DFT results

## Ti2Ag5 (space group R-3m), at a pressure of 6 GPa
DFT (PBEsol) results
near-Fermi-level density of states (DOS, window half-width ≈ 0.2 eV): 0.574 states/eV per atom

## Au2Ag6Bi (space group Immm)
AM05 results
remark: doubtful: the k-mesh, or the interpolation on it, may be too coarse
near-Fermi-level density of states (DOS, window half-width ≈ 0.2 eV): 0.261 states/eV per atom

## MgGa2Te4 (space group I422), at a pressure of 2 GPa
AM05 results
near-Fermi-level density of states (DOS, window half-width ≈ 0.2 eV): 0.091 states/eV per atom

## CeRuBiO (space group P4/nmm)
DFT (PBEsol) results
near-Fermi-level density of states (DOS, window half-width ≈ 0.2 eV): 2.089 states/eV per atom
spin polarization ratio near the Fermi energy: 74.17 %
isotropic shear modulus μ (Hill approximation): 36.02 GPa
E_Hill: 95.32 GPa
elastic stiffness coefficient c11: 156.0 GPa
elastic stiffness coefficient c12: 89.04 GPa

## Sc5PdAl4 (space group P4/mmm), lattice parameters set to Sc5PdGa4 values
WC results
remark: doubtful
near-Fermi-level density of states (DOS, window half-width ≈ 0.2 eV): 0.395 states/eV per atom

## FeSe (space group P6_3/mmc)
DFT (r2SCAN) results
remark: doubtful: it relaxed to a cell whose proportions differ from the given one's by over 8%
near-Fermi-level density of states (DOS, window half-width ≈ 0.2 eV): 1.363 states/eV per atom
mean magnitude of the group velocity on the Fermi surface: 1.194 10⁵ m/s
spin polarization ratio near the Fermi energy: -91.21 %
maximum spin magnetic moment on a single atom: 3.549 Bohr magnetons

## La2GaAl2Sn (space group P-6m2)
HSEsol results
near-Fermi-level density of states (DOS, window half-width ≈ 0.2 eV): 0.342 states/eV per atom

## Zr2NiPd (space group Pmc2_1)
optB88-vdW results
near-Fermi-level density of states (DOS, window half-width ≈ 0.2 eV): 0.903 states/eV per atom

## NbCo4Mo5 (space group P4/mmm), on the lattice of NbW4Mo5
DFT (PBEsol) results
near-Fermi-level density of states (DOS, window half-width ≈ 0.2 eV): 1.394 states/eV per atom
spin polarization ratio near the Fermi energy: -16.24 %
maximum spin magnetic moment on a single atom: 1.621 Bohr magnetons

## Ti3Rh (space group Cmcm)
DFT-LDA results
near-Fermi-level density of states (DOS, window half-width ≈ 0.2 eV): 1.020 states/eV per atom

## NbIr2Rh (space group Cmcm)
DFT (PBEsol) results
near-Fermi-level density of states (DOS, window half-width ≈ 0.2 eV): 0.446 states/eV per atom

## Ca2RuCoSn4 (space group Amm2)
hybrid DFT (HSE06) results
near-Fermi-level density of states (DOS, window half-width ≈ 0.2 eV): 0.408 states/eV per atom

## Ta2Se (space group P4/nmm), biaxially strained by -1% in the (001) plane
HSE06+D3(BJ) results
near-Fermi-level density of states (DOS, window half-width ≈ 0.2 eV): 0.366 states/eV per atom
E_strain: 4.674 meV per atom
mean in-plane stress σ∥ (positive = tensile): -4.505 GPa

## Zr2FeN (space group P6_3/mmc)
TM results
near-Fermi-level density of states (DOS, window half-width ≈ 0.2 eV): 0.417 states/eV per atom
spin polarization ratio near the Fermi energy: 0.75 %
maximum spin magnetic moment on a single atom: 1.586 Bohr magnetons

## CoGe (space group P63/mmc), started as P63/mmc
DFT (PBEsol) results
near-Fermi-level density of states (DOS, window half-width ≈ 0.2 eV): 0.557 states/eV per atom
mean magnitude of the group velocity on the Fermi surface: 4.939 10⁵ m/s
isotropic shear modulus μ (Hill approximation): 56.21 GPa
E_Hill: 152.4 GPa
relative energy vs. the C2/m polymorph: 66.32 meV per atom
νH: 0.356

## LaZn2GaAl (space group Imm2), at a pressure of 8 GPa
DFT (r2SCAN) results
near-Fermi-level density of states (DOS, window half-width ≈ 0.2 eV): 0.267 states/eV per atom

## V5Ru4Co (space group P4/mmm), ε_biax = -2.25% in the (001) plane, all other strains zero
DFT (PBEsol) results
remark: doubtful: the average over energy may be far from the value at the Fermi level itself, and can even change the other way
near-Fermi-level density of states (DOS, window half-width ≈ 0.2 eV): 1.294 states/eV per atom

## Fe3Ni (space group Immm), lattice parameters set to Fe3Pt values
DFT-LDA results
near-Fermi-level density of states (DOS, window half-width ≈ 0.2 eV): 1.069 states/eV per atom
mean magnitude of the group velocity on the Fermi surface: 2.472 10⁵ m/s
spin polarization ratio near the Fermi energy: -67.38 %
maximum spin magnetic moment on a single atom: 2.683 Bohr magnetons

## KrF2 (space group Fm-3m), at a pressure of 4 GPa
r2SCAN+D3(BJ) results
remark: doubtful: a missing or small moment may come from starting with too little spin, or none
near-Fermi-level density of states (DOS, window half-width ≈ 0.2 eV): 2.719 states/eV per atom
mean magnitude of the group velocity on the Fermi surface: 1.101 10⁵ m/s
enthalpy difference with respect to the I4/mmm structure: 858.4 meV per atom

## Ti2ZrC (space group P6_3/mmc)
OFR2 results
near-Fermi-level density of states (DOS, window half-width ≈ 0.2 eV): 0.675 states/eV per atom

## Nb3Sb2 (space group R-3m), at a pressure of 4 GPa
r2SCAN+D3(BJ)-ATM results
near-Fermi-level density of states (DOS, window half-width ≈ 0.2 eV): 0.662 states/eV per atom

## TaNi2B4 (space group Immm)
r2SCAN+rVV10 results
near-Fermi-level density of states (DOS, window half-width ≈ 0.2 eV): 0.367 states/eV per atom

## Ga2GeTe4 (space group I-4m2)
DFT-LDA results
near-Fermi-level density of states (DOS, window half-width ≈ 0.2 eV): 0.639 states/eV per atom

## Zn4HgSeTe4 (space group I4mm)
DFT (PBEsol) results
near-Fermi-level density of states (DOS, window half-width ≈ 0.2 eV): 0.269 states/eV per atom